HSE06 predicts that an ultrathin sheet of TaGeTe4 has a density of states within about 0.4 eV of the Fermi energy of 0.308 states/eV per atom. vdW-DF3-opt1 predicts that Rh2AgGa2 in P4/mbm, no. 127 has a density of states within about 0.4 eV of the Fermi energy of 0.390 states/eV per atom. HISS predicts that Sn substituting for Al in Ta5AlSi2 in Fmmm (1 in 4) has a density of states within about 0.4 eV of the Fermi energy of 0.211 states/eV per atom. GAM gives lithium on the copper site (site 1 of 2) in Cu6InGa in P-6m2, no. 187 (1 in 36) a density of states within about 0.4 eV of the Fermi energy of 0.288 states/eV per atom. HSEsol gives a neutral magnesium monovacancy (8-fold site) in Mg4Rh2AuCu in R-3m, no. 166 (32-atom cell) a density of states within about 0.4 eV of the Fermi energy of 0.302 states/eV per atom. AM05 gives a neutral hydrogen interstitial defect in ScBiSe in P4/nmm, no. 129 (24-atom cell) a density of states within about 0.4 eV of the Fermi energy of 0.520 states/eV per atom. OFR2 gives bromine on the tellurium site (site 2 of 2) in In4SbTe3 in I4/mmm, no. 139 (1 in 12) a density of states within about 0.4 eV of the Fermi energy of 0.366 states/eV per atom. PBEsol predicts that sulfur on the carbon site (site 1 of 4) in Hf5ZrC4N2 in P3m1, no. 156 (1 in 16) has a density of states within about 0.4 eV of the Fermi energy of 0.203 states/eV per atom. LDA predicts that MgYGe in I4/mmm, no. 139 has a density of states within about 0.4 eV of the Fermi energy of 0.358 states/eV per atom. r2SCAN predicts that a neutral H interstitial in BaAlP2O8 in P-3m1 (36-atom cell) has a density of states within about 0.4 eV of the Fermi energy of 0.415 states/eV per atom. vdW-DF-C09 gives a neutral Se-on-S antisite in TiPt2S2Se4 in P-3m1 (36-atom cell) a density of states within about 0.4 eV of the Fermi energy of 0.288 states/eV per atom. r2SCAN+SOC predicts that Mo3C2Si in P63/mmc, no. 194 has a density of states within about 0.4 eV of the Fermi energy of 0.649 states/eV per atom.